Ho2Co7B3 (P6/mmm): calculated and measured properties

Lattice constant c. Calculations give 12.74 Å with GGA-PBE. Experiment gives 12.88 Å (298 K) and 12.85 Å (298 K).

Lattice constant a. Calculations give 5.004 Å with GGA-PBE. Experiment gives 5.022 Å (298 K).